- BaSrAl$_{2}$Ge$_{2}$ (space group P-3m1): r²SCAN volume-normalized absorption cross section of a small nanosphere in water (400–700 nm) 11 μm²/μm³, volume-normalized absorption cross section of a small nanosphere in water (700–1350 nm) 9.7 μm²/μm³